First-principles data

bare Pnma-NiSi(010) (shortest cell edge along b), surface Ni atom (bonded to 4 Si, and to Cl of the adsorbate; 0.2 Å above the adsorbate-free surface's top heavy atom; one of 2 alike) beside intact adsorbed SOCl2, surface coverage 0.89 nm⁻² | RPBE ΔSCF on r2SCAN+rVV10 geometries (remark: its lab check passed, but had no case like this; the thin slab distorts; the surface is metastable, as it has a lower form; its calibration, in a metal, may not carry over; at best metastable, as a reacted form is lower) | Ni 2p3/2 binding energy (referenced to the Fermi level, calibrated to one measured line) 852.89 eV
bare NiAl(110) surface, surface Ni atom (bonded to 6 Al and 4 Ni, and to W of the adsorbate; 0.2 Å below the adsorbate-free surface's top heavy atom) beside intact adsorbed WCl5, surface coverage 1.08 nm⁻² | RPBE ΔSCF on r2SCAN+rVV10 geometries (remark: its lab check passed, but had no case like this) | Ni 2p3/2 binding energy (referenced to the Fermi level, calibrated to one measured line) 852.90 eV | Ni 2p3/2 chemical shift referenced to the substrate's own Ni 2p3/2 line 0.03 eV